Simulation summary

compound & system & functional & remark & harmonic Gibbs free energy of adsorption at 10 Pa and 200 °C [eV] & harmonic Gibbs free energy of adsorption at 10 Pa and 300 °C [eV] & harmonic Gibbs free energy of adsorption at 10 Pa and 400 °C [eV] \\
\hline
C6H6 adsorbed on Si-terminated C49-TiSi2(021) (axes a < c < b) & - & r2SCAN+rVV10//rev-vdW-DF2 & the same calculation in rev-vdW-DF2 missed its lab check on binding energies & 0.60 & 0.82 & 1.04 \\
C2H4 on Ru(10-15) & - & optB88-vdW//rev-vdW-DF2 & the same calculation in rev-vdW-DF2 missed its lab check on binding energies & -0.52 & -0.28 & -0.04 \\
SiH3Br adsorbed on Si-terminated TaSi2(10-12) & - & r2SCAN+rVV10//rev-vdW-DF2 & the same calculation in rev-vdW-DF2 missed its lab check on binding energies & 0.77 & 0.99 & 1.20 \\
Ni(dmap)2 adsorbed on Ni-terminated δ-Ni2Si(100) (axes b < a < c) & dmap: 1-dimethylamino-2-propoxide & r2SCAN+rVV10//rev-vdW-DF2 & the same calculation in rev-vdW-DF2 missed its lab check on binding energies & -1.57 & -1.28 & -0.98 \\
MoOI adsorbed on tetragonal MoSi2(110) with mixed Mo/Si termination & - & RPBE//rev-vdW-DF2 & the same calculation in rev-vdW-DF2 missed its lab check on binding energies & -2.71 & -2.41 & -2.11 \\
AlH2Cp adsorbed on Al-terminated RuAl(100) & - & rev-vdW-DF2 & this method missed its lab check on binding energies & -1.07 & -0.78 & -0.50 \\
NH3 on CsCl-structured RuSi(110), mixed Ru/Si termination & - & r2SCAN+rVV10//rev-vdW-DF2 & the same calculation in rev-vdW-DF2 missed its lab check on binding energies & 0.03 & 0.25 & 0.46 \\
CH3Cl on tetragonal WSi2(112) with Si termination & - & rev-vdW-DF2 & this method missed its lab check on binding energies & 0.66 & 0.85 & 1.05 \\